Simulation summary

CaF2 [Fm-3m, #225], nickel substitutional on calcium / r²SCAN (remark: this charge state isn't settled) / distance from the Ni atom to its nearest neighbour, F (charge -1) 1.99 Å / displacement of the Ni atom from the lattice site (charge -1) 1.15 Å / distance from the Ni atom to its nearest neighbour, F (charge -3) 2.05 Å / displacement of the Ni atom from the lattice site (charge -3) 1.17 Å
rutile MgF2 [P42/mnm], Ni on Mg's site / r²SCAN (remark: this charge state isn't settled) / distance from the Ni atom to its nearest neighbour, F (charge 0) 2.00 Å / displacement of the Ni atom from the lattice site (charge 0) 0.00 Å / distance from the Ni atom to its nearest neighbour, F (charge -1) 2.04 Å / displacement of the Ni atom from the lattice site (charge -1) 0.00 Å